{"compound": "WN", "space_group": "#221", "system": "point defect Si_{W}", "method": "DFT (r2SCAN)", "remark": "not checked against measurements", "heat of solution of silicon (references: bulk Si and bulk W) [eV]": 2.49}
{"compound": "TiSi2", "space_group": "Fddd", "system": "interstitial F, most stable site without zero-point energy, F next to 1 Si and 2 Ti, host Si displaced off the lattice sites, F taken from HF with release of H2", "method": "DFT (r2SCAN)", "remark": "not checked against measurements", "E_sol (no ZPE) [eV]": 2.66}
{"compound": "phosphosilicate glass (PSG) with P:Si = 1:8 (Si32P4O74 model)", "system": "one N2 molecule, most favorable site in one cell, center to nearest glass atom 3.13 Å before insertion, shortest contact after insertion 3.08 Å for N–O", "method": "PBE0-D3(BJ) on r2SCAN+rVV10 geometries", "remark": "not checked against measurements; the glass is a bond-switching model", "dissolution energy (referenced to the free gas, negative if favorable) [eV]": -0.26}
{"compound": "TiAl3", "space_group": "I4/mmm", "system": "Pd on Al's site, the lowest of the inequivalent sites", "method": "RPBE on r2SCAN geometries", "remark": "not checked against measurements", "heat of solution of palladium (references: bulk Pd and bulk Al) [eV]": -0.23}
{"compound": "Rh", "space_group": "#225", "system": "point defect Ar_{i}, preferred site, Ar with 4 neighboring Rh, referenced to gas-phase Ar", "method": "RPBE on rescaled r2SCAN geometries", "remark": "not checked against measurements; the small cell strains the interstitial, raising its energy", "E_sol (no ZPE) [eV]": 12.30, "energy of solution corrected for zero-point vibrations using r2SCAN frequencies [eV]": 12.37}
{"compound": "TaN", "space_group": "#187", "system": "point defect O_{i}, energetically preferred site, O with 3 Ta and 6 N neighbors, H2O as the O source, H2 released", "method": "DFT (r2SCAN)", "remark": "not checked against measurements", "E_sol (no ZPE) [eV]": 2.60, "zero-point-corrected energy of solution ΔE_sol [eV]": 2.43}
{"compound": "standard-density a-SiO2 network prepared by the bond-switch technique", "system": "one Kr atom, most favorable site in one cell, center to nearest glass atom 3.6 Å before insertion, shortest contact after insertion 3.61 Å for Kr–O", "method": "rev-vdW-DF2 on r2SCAN+rVV10 geometries", "remark": "not checked against measurements; the glass is a bond-switching model", "dissolution energy (referenced to the free gas, negative if favorable) [eV]": -0.30}
{"compound": "organosilicate glass (SiCOH) with one methyl group to each Si (modelled as Si22C22O33H66)", "system": "one CO molecule, at one cell's lowest site, centred 1 Å from the nearest atom of the undisturbed glass, closest contact O to H 2.65 Å", "method": "rev-vdW-DF2 on r2SCAN+rVV10 geometries", "remark": "not checked against measurements; the glass is a bond-switching model", "dissolution energy (referenced to the free gas, negative if favorable) [eV]": -0.18}
{"compound": "Si44N62H26 supercell representing amorphous SiN:H with 20 at% H", "system": "one H2 molecule, lowest-energy site in one cell, centered 2.17 Å from the nearest atom of the pristine glass, shortest H–H contact 2.12 Å", "method": "r2SCAN on r2SCAN+rVV10 geometries", "remark": "not checked against measurements; the glass is a bond-switching model", "dissolution energy (referenced to the free gas, negative if favorable) [eV]": 0.04}
{"compound": "VN", "space_group": "#187", "system": "point defect Co_{V}, rich limits from the elemental reference phases or the onset of spontaneous vacancy formation, neglecting secondary compound phases", "method": "DFT (r2SCAN)", "remark": "not checked against measurements", "heat of solution of bulk cobalt at the V-rich limit [eV]": 3.53, "heat of solution of bulk cobalt at the N-rich limit [eV]": 0.83}
{"compound": "carbon-bridged OSG (SiCOH) with bridging CH2:O = 1:3 (model Si32C16O48H32)", "system": "one Cl2 molecule, most favorable site in one cell, center to nearest glass atom 2.84 Å before insertion, shortest contact after insertion 2.66 Å for Cl–O", "method": "r2SCAN+rVV10", "remark": "not checked against measurements; the glass is a bond-switching model; for the intact gas, which may also react with the glass", "dissolution energy (referenced to the free gas, negative if favorable) [eV]": -0.55, "zero-point correction to the dissolution energy [eV]": 0.02}
{"compound": "an extra In atom in fluorosilicate glass (SiOF) with 7% F", "system": "charge +1, Fermi level at mid-gap, mean over cells' lowest sites", "method": "DFT (r2SCAN)", "remark": "not checked against measurements; the glass is a bond-switching model", "solution energy referenced to bulk In [eV]": 0.34, "solution energy referenced to the isolated In atom [eV]": -2.06}
{"compound": "single interstitial Ta atom in a-Ru37Ta37N26", "system": "starting positions at the largest voids, after relaxation, mean over sites", "method": "PBEsol on r2SCAN geometries", "remark": "not checked against measurements; a learned potential made the glass", "solution energy referenced to bulk Ta [eV]": 0.08}
{"compound": "H-free amorphous silicon oxycarbide with 9 at.% C (Si42C10O64 model)", "system": "one CO molecule, lowest-energy site in one cell, centered 3.41 Å from the nearest atom of the pristine glass, shortest O–O contact 3.17 Å", "method": "rev-vdW-DF2 on r2SCAN+rVV10 geometries", "remark": "not checked against measurements; the glass is a bond-switching model; for the intact gas, which may also react with the glass", "dissolution energy (referenced to the free gas, negative if favorable) [eV]": -0.34}
{"compound": "Al3Sc", "space_group": "#221", "system": "point defect Zn_{Al}, rich limits from the elemental reference phases or the onset of spontaneous vacancy formation, neglecting secondary compound phases", "method": "optB86b-vdW on r2SCAN geometries", "remark": "not checked against measurements", "heat of solution of bulk zinc at the Al-rich limit [eV]": 0.03, "heat of solution of bulk zinc at the Sc-rich limit [eV]": -0.61}
{"compound": "an extra Ge atom in amorphous SiO2", "system": "charge +2, Fermi level at mid-gap, mean over cells' lowest sites", "method": "r2SCAN+rVV10 on r2SCAN geometries", "remark": "not checked against measurements; a learned potential made the glass", "solution energy referenced to bulk Ge [eV]": 3.65, "solution energy referenced to the isolated Ge atom [eV]": -0.41}
{"compound": "organosilicate glass (SiCOH) with CH3/Si = 2/3 (Si27C18O45H54 model)", "system": "one NO molecule, most favorable site in one cell, center to nearest glass atom 2.84 Å before insertion, shortest contact after insertion 2.65 Å for N–H", "method": "rev-vdW-DF2 on r2SCAN+rVV10 geometries", "remark": "not checked against measurements; the glass is a bond-switching model; the search can miss sites where the gas takes an electron or reacts", "dissolution energy (referenced to the free gas, negative if favorable) [eV]": -0.30}
{"compound": "HfN", "space_group": "Fm-3m", "system": "Si on N's site", "method": "DFT (r2SCAN)", "remark": "not checked against measurements", "dissolution energy of Si with bulk Si and N2 as reference states [eV]": 5.93}
{"compound": "Ti2N", "space_group": "#136", "system": "point defect Co_{N}, rich limits from the elemental reference phases or the onset of spontaneous vacancy formation, neglecting secondary compound phases", "method": "PBEsol on r2SCAN geometries", "remark": "not checked against measurements", "heat of solution of bulk cobalt at the Ti-rich limit [eV]": 1.82, "heat of solution of bulk cobalt at the N-rich limit [eV]": 6.24}
{"compound": "TaC", "space_group": "#225", "system": "H trapped at a vacancy of Ta, H adjacent to 1 C, relative to the defect-free crystal and gas-phase H2, pure Ta as reservoir for the removed Ta", "method": "PBEsol on rescaled r2SCAN geometries", "remark": "not checked against measurements", "E_sol (no ZPE) [eV]": 4.28, "energy of solution corrected for zero-point vibrations using r2SCAN frequencies [eV]": 4.40}
{"compound": "Al", "space_group": "#225", "system": "point defect N_{i}, lowest-energy site, N coordinated by 4 Al, relative to gas-phase N2", "method": "DFT (r2SCAN)", "remark": "this method missed its lab check on heats of solution", "E_sol (no ZPE) [eV]": -0.82, "zero-point-corrected energy of solution ΔE_sol [eV]": -0.79}
{"compound": "Ta2AlC", "space_group": "P63/mmc", "system": "Ru on Al's site", "method": "optB86b-vdW on r2SCAN geometries", "remark": "not checked against measurements", "heat of solution of ruthenium (references: bulk Ru and bulk Al) [eV]": 0.96}
{"compound": "amorphous sp²-bonded BN", "system": "one HF molecule, at one cell's lowest site, centred 2.67 Å from the nearest atom of the undisturbed glass, closest contact H to N 1.68 Å", "method": "PBE0-D3(BJ) on r2SCAN+rVV10 geometries", "remark": "not checked against measurements; the glass is a bond-switching model; for the intact gas, which may also react with the glass", "dissolution energy (referenced to the free gas, negative if favorable) [eV]": -0.47}
{"compound": "Nb2N", "space_group": "#162", "system": "point defect W_{Nb}, rich limits from the elemental reference phases or the onset of spontaneous vacancy formation, neglecting secondary compound phases", "method": "DFT (r2SCAN)", "remark": "not checked against measurements", "heat of solution of bulk tungsten at the Nb-rich limit [eV]": 1.38, "heat of solution of bulk tungsten at the N-rich limit [eV]": -0.19}
{"compound": "an extra Rh atom in amorphous Ir45Ta55", "system": "relaxed from the largest voids, mean over sites", "method": "RPBE on r2SCAN geometries", "remark": "not checked against measurements; a learned potential made the glass", "solution energy referenced to bulk Rh [eV]": -0.45, "saddle-point solution energy of the lowest-barrier hop vs. bulk Rh [eV]": 0.92}
{"compound": "TaSi2", "space_group": "#180", "system": "point defect Zn_{i}", "method": "RPBE on r2SCAN geometries", "remark": "not checked against measurements", "solution energy of Zn relative to bulk Zn [eV]": 4.00}
{"compound": "single interstitial Li atom in a-Ta36Si14N50", "system": "starting positions at the largest voids, after relaxation, mean over sites", "method": "DFT (r2SCAN)", "remark": "not checked against measurements; a learned potential made the glass; the glass settled further at some sites", "solution energy referenced to bulk Li [eV]": -1.14}
{"compound": "single interstitial Ir atom in a-W50Si20N30", "system": "starting positions at the largest voids, after relaxation, mean over sites", "method": "RPBE on r2SCAN geometries", "remark": "not checked against measurements; a learned potential made the glass", "solution energy referenced to bulk Ir [eV]": 0.37}
{"compound": "Mo3Al", "space_group": "Pm-3n", "system": "interstitial Cl, most stable site, Cl next to 3 Mo and 2 Al, Cl taken from Cl2 gas", "method": "r2SCAN+rVV10 on rescaled r2SCAN geometries", "remark": "not checked against measurements", "E_sol (no ZPE) [eV]": 6.29, "energy of solution corrected for zero-point vibrations using r2SCAN frequencies [eV]": 6.34}
{"compound": "Ti", "space_group": "#194", "system": "point defect Ag_{i}", "method": "PBEsol on r2SCAN geometries", "remark": "not checked against measurements; it pushes an atom of Ti off its site", "solution energy of Ag relative to bulk Ag [eV]": 2.49}
{"compound": "MoN", "space_group": "Pnma", "system": "Si on Mo's site", "method": "PBEsol on r2SCAN geometries", "remark": "not checked against measurements; the perfect host can distort, which makes this less sure; may not be converged with the cell's size", "heat of solution of silicon (references: bulk Si and bulk Mo) [eV]": 1.59}
{"compound": "RuAl", "space_group": "#221", "system": "point defect Ti_{Al}, rich limits from the elemental reference phases or the onset of spontaneous vacancy formation, neglecting secondary compound phases", "method": "RPBE on r2SCAN geometries", "remark": "not checked against measurements", "heat of solution of bulk titanium at the Ru-rich limit [eV]": -1.81, "heat of solution of bulk titanium at the Al-rich limit [eV]": -0.54}